r2SCAN+rVV10 predicts that initially bare hexagonal La2O3(0001), after adsorbing 5.8 HF per nm² (1.20 nm² cell) (remark: a rebuilt layer, which a real surface needn't reach; from a provisional projection) has an average La-O back-bond ICOHP before surface modification (bonds that stay intact, surface La that receives 1 added F) of -3.37 eV and a mean ICOHP per intact La–O back bond in the modified surface, surface La carrying 1 added F of -3.45 eV.
r2SCAN+rVV10 predicts that a rearranged form of amorphous SiO2 with free OH, after adsorbing 0.7 HF per nm² (1.45 nm² cell) (remark: a rebuilt layer, which a real surface needn't reach; from a provisional projection; one patch of a glass that a learned potential made) has an average Si-O back-bond ICOHP before surface modification (bonds that stay intact, surface Si that receives 1 added F) of -9.02 eV and a mean ICOHP per intact Si–O back bond in the modified surface, surface Si carrying 1 added F of -8.97 eV.
r2SCAN+rVV10 predicts that pristine rutile SnO2(110) after substitution of 2 Br for each of 7.0 O/nm² (simulation cell with a 1.29 nm² cross-section parallel to the surface) (remark: a rebuilt layer, which a real surface needn't reach; from a provisional projection; sensitive to the slab's thickness) has an average Sn-O back-bond ICOHP before surface modification (bonds that stay intact, surface Sn that receives 1 added Br) of -4.67 eV and a mean ICOHP per intact Sn–O back bond in the modified surface, surface Sn carrying 1 added Br of -5.07 eV.
r2SCAN+rVV10 predicts that a rearranged form of hydroxylated tetragonal SrTiO3(001), SrO-ended, with OH that bridge two Sr and lattice OH, after adsorbing 5.0 HF per nm² (1.21 nm² cell) (remark: a rebuilt layer, which a real surface needn't reach; from a provisional projection) has an average Sr-O back-bond ICOHP before surface modification (bonds that stay intact, surface Sr that receives 1 added F) of -0.78 eV and a mean ICOHP per intact Sr–O back bond in the modified surface, surface Sr carrying 1 added F of -0.70 eV.